Task: estimate the RPBE result for a near-interface Si dangling bond with two C and one N back-bonds at nitrided SiO$_2$ on 4H-SiC(11$\bar{2}$0) (0.6 Å into the 4H-SiC from interface 1, total charge 0, reaction: Si• + HF → Si-F + H) (remark: one path at one site in one model; not checked against measurements).
Answer: forward energy barrier 0.67 eV

Task: estimate the HISS result for silicon dangling bond with two Si neighbors and one O neighbor, near the interface between Si(001) and SiO2 (1.2 Å into the Si from interface 1, total charge 0, reaction: Si-H + HF → Si-F + H2) (remark: one path at one site in one model; the reactants have a lower arrangement; not checked against measurements).
Answer: forward energy barrier 1.13 eV and energy of reaction (final minus initial state) -1.30 eV